crystal & space group & measured & theory & result \\
\hline
CaPd$_{2}$P$_{2}$ & P4/mmm & CaPd2P2 (ThCr2Si2 type, I4/mmm): band gap 0 eV (a metal, no gap) & HSE03+SOC & computed VBM–CBM gap 0.00 eV \\
RbKBaSrCl$_{6}$ & R3 & - & DD-r2SCANH & computed direct band gap 8.838 eV \\